CaCu2Si2(101) (I4/mmm); GGA-PBEsol; E_vac − E_F: 2.8 eV
Zn2Al2O5 (R3m); HSE; computed minimum direct energy gap: 3.98 eV
Na3BiO(OH)4·2H2O (P-1); r2SCAN+rVV10; modulus of rigidity (G): 16 GPa; elastic modulus (E): 41 GPa
cubic zirconium(III) nitride, spin-orbit: if heavy; r²SCAN; r2SCAN resistivity of a square wire of width 8 nm at 300 K, including any spin-orbit correction: 20.8 μΩ cm
AgAsO2 (Pbca); HSE; computed minimum direct energy gap: 3.19 eV
Mg2Sn3O8 (P6_3mc); r2SCANh; average volume per atom: 12 Å³/atom
Ni2Pd3 (C2/c); phonons alone in PBEsol, with the spins held in order, at 300 K; electron mean free path due to electron-phonon scattering at 300 K: 60.5 nm; ρ_ph(300 K): 3.38 μΩ cm
Cr2Mn3Ga (P-3m1); r²SCAN; modulus of rigidity (G): 66 GPa; elastic modulus (E): 159 GPa
Tl2Cu2ZrTe4 (C2/m); r2SCAN+rVV10; modulus of rigidity (G): 19 GPa; elastic modulus (E): 48 GPa
AgCuInGaTe4 (I-4); r²SCAN; lattice thermal conductivity along the a axis at 300 K from the Boltzmann transport equation with r2SCAN: 3.70 W m⁻¹ K⁻¹; κ_L along b at 300 K (r2SCAN, phonon BTE): 3.70 W m⁻¹ K⁻¹; κ_ph ∥ c (300 K, BTE, r2SCAN): 3.43 W m⁻¹ K⁻¹; Λ_50 at 300 K (phonon BTE, r2SCAN): 126.2 nm; isotope-pure κ_ph at T = 300 K, averaged over directions (BTE, r2SCAN): 3.63 W m⁻¹ K⁻¹; four-phonon (4ph) share of scattering among the phonons responsible for heat transport at 300 K from the Peierls–Boltzmann equation in r2SCAN: 19.3 %
Cu2HgO4 (C2/m); r²SCAN; computed energy gap: 0.4 eV
O-form phosphoric anhydride(111); r²SCAN (remark: may be polar); surface formation energy: 1.0 J m-2
Fe2Al2Sb2O9 (Pbam); r2SCAN+U; mean free path at which the normalized cumulative κ_ph reaches 0.5 at 300 K in r²SCAN+U BTE calculations: 113.9 nm; 4-phonon to total scattering rate ratio τ_4ph⁻¹/τ_tot⁻¹ for heat-carrying modes (phonon BTE, r2SCAN+U, 300 K): 4.2 %
Li2CaHfF8 (I-4), element: F, site: F2; the Bethe-Salpeter equation for an X-ray absorption spectrum (on r2SCAN's bands) (remark: at one of F's 2 sites); σ_abs at the first F K-edge XAS peak (BSE): 0.56 Mb
BaZnTe2O7 (Ama2); r²SCAN; ΔH_f: -1.7 eV per atom
CaLaMnWO6 (Pc); r2SCAN+U; ρ_calc: 6.72 g/cm3
Rb2W2O7 (rubidium ditungstate) (P2_1/c); HSE; computed minimum direct energy gap: 4.50 eV; computed electronic band gap E_g with SOC included: 3.90 eV
BaNi2F6 (Pnma); r²SCAN; bulk modulus: 77 GPa
Ca2TeCl2(0001) (R-3m); r2SCAN+rVV10; VBM depth below vacuum: 5.6 eV
CdIn4P4Se (R3m); r2SCAN+rVV10; magnetic moment per atom: 0.0 Bohr magnetons per atom
Th3WN6 (Cmc2_1); Boltzmann equation in r2SCAN; ratio of coherence conductivity κ_c to total lattice thermal conductivity κ_L at 300 K (BTE with the r2SCAN functional): 5.00 %; ratio of maximum to minimum directional lattice thermal conductivity at 300 K from the Boltzmann transport equation with the r2SCAN functional: 1.71; smallest eigenvalue of the κ_L tensor at 300 K (r2SCAN-BTE): 3.84 W m⁻¹ K⁻¹; average phonon linewidth-to-frequency ratio at 300 K from the Boltzmann transport equation with r2SCAN: 1.50 %; r²SCAN-calculated mean κ_ph at 300 K: 5.15 W m⁻¹ K⁻¹
Ag2Cu2O3 (I4_1/amd); r²SCAN; ΔH_f: -0.5 eV per atom
ordered Hf0.5Zr0.5W2(111) (F-43m); r²SCAN; surface formation energy: 3.3 J m-2
CaTa2O6 (calcium metatantalate) (Pnma); r²SCAN; lattice thermal conductivity along the most conductive direction at 300 K (BTE, r2SCAN): 9.72 W m⁻¹ K⁻¹
Fe3Ni2 (I4/mmm); r²SCAN; ΔH_f: -0.1 eV per atom
ordered Cd0.5Zn0.5S (P-4m2), temperature: 300, mass of: Zn, mass: 9.0; Boltzmann equation in r2SCAN, with Zn's mass set to 9; orientation-averaged phonon thermal conductivity at 300 K from the Boltzmann transport equation using r²SCAN and a modified mass for one element: 12.85 W m⁻¹ K⁻¹; r2SCAN Boltzmann-transport lattice thermal conductivity κ_l along the best-conducting direction at 300 K after mass substitution on one element: 13.91 W m⁻¹ K⁻¹; smallest principal component of the lattice thermal conductivity tensor at 300 K from the Boltzmann transport equation with r²SCAN and a modified mass for one element: 10.73 W m⁻¹ K⁻¹; κ_L,max/κ_L,min at 300 K (r²SCAN, BTE, mass of one element modified): 1.30; isotopically pure average lattice thermal conductivity at 300 K (r2SCAN, BTE, one element's mass changed): 13.28 W m⁻¹ K⁻¹; mean phonon Γ/ω at 300 K (r2SCAN BTE, atomic mass of one species altered): 1.37 %
ordered ZnTe0.8S0.2 (Imm2); strained cells' stresses (r2SCAN); longitudinal elastic stiffness given to AMSET: 89 GPa
PbAs2O6 (P-31m); Boltzmann equation in r2SCAN; ratio of coherence conductivity κ_c to total lattice thermal conductivity κ_L at 300 K (BTE with the r2SCAN functional): 2.87 %; ratio of maximum to minimum directional lattice thermal conductivity at 300 K from the Boltzmann transport equation with the r2SCAN functional: 2.93; smallest eigenvalue of the κ_L tensor at 300 K (r2SCAN-BTE): 3.54 W m⁻¹ K⁻¹; average phonon linewidth-to-frequency ratio at 300 K from the Boltzmann transport equation with r2SCAN: 1.24 %; r²SCAN-calculated mean κ_ph at 300 K: 8.09 W m⁻¹ K⁻¹
ZnGaPS (R3m), temperature: 300; Boltzmann equation in r2SCAN+rVV10; average lattice thermal conductivity at 300 K from the Boltzmann transport equation with r2SCAN: 34.33 W m⁻¹ K⁻¹; smallest eigenvalue of the κ_L tensor at 300 K (r2SCAN-BTE): 33.46 W m⁻¹ K⁻¹; ratio of maximum to minimum directional lattice thermal conductivity at 300 K from the Boltzmann transport equation with the r2SCAN functional: 1.08; average phonon linewidth-to-frequency ratio at 300 K from the Boltzmann transport equation with r2SCAN: 1.15 %; ratio of coherence conductivity κ_c to total lattice thermal conductivity κ_L at 300 K (BTE with the r2SCAN functional): 0.30 %
MgTiMoSe4 (Cm); r²SCAN (remark: the magnetic order is undecided); magnetic moment per atom: 0.0 Bohr magnetons per atom
BiInS3 (Pnma); vdW-DF-cx; magnetic moment per atom: 0.0 Bohr magnetons per atom
W3CrB4 (Amm2); r²SCAN; ΔH_f: -0.4 eV per atom